Compound	Space group	Functional	Result
ordered In0.5Ga1.5O3	No. 8	derived from G0W0 from HSE06	widening of HSE06's gap by G0W0 1.01 eV
Ni3Mn2Si3	No. 63	DFT-r2SCAN	volume 11.6 Å³/atom